{"formula": "a 4-atom Pt cluster on Pt(111)", "case": "lowest flat-lying form", "xc": "r2SCAN+rVV10", "remark": "the program warned about an electronic state", "smallest Pt-Pt separation within the cluster [angstrom]": 2.53, "distance to the nearest surface Pt atom [angstrom]": 2.55, "net Bader charge of the cluster [e]": -0.19, "m_s of the cluster (Hirshfeld, net) [Bohr magnetons]": 0.0, "cluster adhesion energy referenced to the unrelaxed gas-phase cluster in its supported shape (positive means bound) [eV]": 11.24}
{"formula": "Pt_6 cluster on monolayer WS2", "case": "most stable flat-lying geometry", "xc": "r2SCAN+rVV10", "smallest Pt-Pt separation within the cluster [angstrom]": 2.54, "distance to the nearest surface S atom [angstrom]": 2.21, "net Bader charge of the cluster [e]": -0.07, "m_s of the cluster (Hirshfeld, net) [Bohr magnetons]": 1.4, "cluster adhesion energy referenced to the unrelaxed gas-phase cluster in its supported shape (positive means bound) [eV]": 4.15}
{"formula": "Pt_4/WC(0001)-W (clean surface, W-terminated)", "case": "most stable flat-lying geometry", "xc": "r2SCAN+rVV10", "smallest Pt-Pt separation within the cluster [angstrom]": 2.78, "distance to the nearest surface W atom [angstrom]": 2.53, "net Bader charge of the cluster [e]": -2.88, "m_s of the cluster (Hirshfeld, net) [Bohr magnetons]": 0.0, "cluster adhesion energy referenced to the unrelaxed gas-phase cluster in its supported shape (positive means bound) [eV]": 21.31}
{"formula": "Pt_2 on clean GaAs(110)", "case": "energetically lowest form found, including reactive binding to the surface", "xc": "r2SCAN+rVV10", "remark": "an atom lies within the surface; it reacts with the surface, and a lower structure may well be missing", "smallest Pt-Pt separation within the cluster [angstrom]": 2.81, "distance to the nearest surface Ga atom [angstrom]": 2.36, "net Bader charge of the cluster [e]": -1.13, "m_s of the cluster (Hirshfeld, net) [Bohr magnetons]": 0.0, "cluster adhesion energy referenced to the unrelaxed gas-phase cluster in its supported shape (positive means bound) [eV]": 8.17}
{"formula": "4-atom platinum nucleus on clean θ-TaN(0001) (Ta-terminated)", "case": "most stable flat-lying geometry", "xc": "PBEsol", "smallest Pt-Pt separation within the cluster [angstrom]": 2.80, "distance to the nearest surface Ta atom [angstrom]": 2.52, "net Bader charge of the cluster [e]": -3.31, "m_s of the cluster (Hirshfeld, net) [Bohr magnetons]": 0.0, "cluster adhesion energy referenced to the unrelaxed gas-phase cluster in its supported shape (positive means bound) [eV]": 24.00}
{"formula": "Pt4/Cu(100)", "case": "most favorable stacked or standing-up configuration", "xc": "r2SCAN+rVV10", "smallest Pt-Pt separation within the cluster [angstrom]": 2.56, "distance to the nearest surface Cu atom [angstrom]": 2.43, "net Bader charge of the cluster [e]": -1.22, "m_s of the cluster (Hirshfeld, net) [Bohr magnetons]": 0.0, "cluster adhesion energy referenced to the unrelaxed gas-phase cluster in its supported shape (positive means bound) [eV]": 10.59}
{"formula": "Pt_2 on clean MgO(100)", "case": "most favorable stacked or standing-up configuration", "xc": "r2SCAN+rVV10", "smallest Pt-Pt separation within the cluster [angstrom]": 2.31, "distance to the nearest surface O atom [angstrom]": 2.00, "net Bader charge of the cluster [e]": -0.36, "m_s of the cluster (Hirshfeld, net) [Bohr magnetons]": 1.8, "cluster adhesion energy referenced to the unrelaxed gas-phase cluster in its supported shape (positive means bound) [eV]": 2.58}
{"formula": "Pt3/Ir(111)", "case": "most stable flat-lying geometry", "xc": "r2SCAN+rVV10", "smallest Pt-Pt separation within the cluster [angstrom]": 2.59, "distance to the nearest surface Ir atom [angstrom]": 2.54, "net Bader charge of the cluster [e]": -0.43, "m_s of the cluster (Hirshfeld, net) [Bohr magnetons]": 0.0, "cluster adhesion energy referenced to the unrelaxed gas-phase cluster in its supported shape (positive means bound) [eV]": 10.87}
{"formula": "cluster of 2 Pt atoms on adsorbate-free Ge(100) in the p(2×2) buckled-dimer reconstruction", "case": "energetically lowest form found, including reactive binding to the surface", "xc": "r2SCAN+rVV10", "remark": "may include a change of the surface itself; it reacts with the surface, and a lower structure may well be missing", "smallest Pt-Pt separation within the cluster [angstrom]": 2.73, "distance to the nearest surface Ge atom [angstrom]": 2.39, "net Bader charge of the cluster [e]": -1.31, "m_s of the cluster (Hirshfeld, net) [Bohr magnetons]": 0.0, "cluster adhesion energy referenced to the unrelaxed gas-phase cluster in its supported shape (positive means bound) [eV]": 9.10}
{"formula": "Pt_3/1T-SnS2 (monolayer)", "case": "energetically lowest form found, including reactive binding to the surface", "xc": "r2SCAN+rVV10", "remark": "it reacts with the surface, and a lower structure may well be missing", "smallest Pt-Pt separation within the cluster [angstrom]": 2.63, "distance to the nearest surface S atom [angstrom]": 2.39, "net Bader charge of the cluster [e]": 0.02, "m_s of the cluster (Hirshfeld, net) [Bohr magnetons]": 0.0, "cluster adhesion energy referenced to the unrelaxed gas-phase cluster in its supported shape (positive means bound) [eV]": 10.08}
{"formula": "Pt_4 on clean TaC(100)", "case": "most stable flat-lying geometry", "xc": "r2SCAN+rVV10", "smallest Pt-Pt separation within the cluster [angstrom]": 2.63, "distance to the nearest surface C atom [angstrom]": 1.98, "net Bader charge of the cluster [e]": -1.82, "m_s of the cluster (Hirshfeld, net) [Bohr magnetons]": 0.0, "cluster adhesion energy referenced to the unrelaxed gas-phase cluster in its supported shape (positive means bound) [eV]": 15.23}
{"formula": "Pt2 on S-deficient monolayer MoS2 (freestanding, one S vacancy per 16 top S sites)", "case": "most stable flat-lying geometry", "xc": "r2SCAN+rVV10", "remark": "the flat form isn't level", "smallest Pt-Pt separation within the cluster [angstrom]": 2.63, "distance to the nearest surface S atom [angstrom]": 2.12, "net Bader charge of the cluster [e]": -0.44, "m_s of the cluster (Hirshfeld, net) [Bohr magnetons]": 0.0, "cluster adhesion energy referenced to the unrelaxed gas-phase cluster in its supported shape (positive means bound) [eV]": 6.33}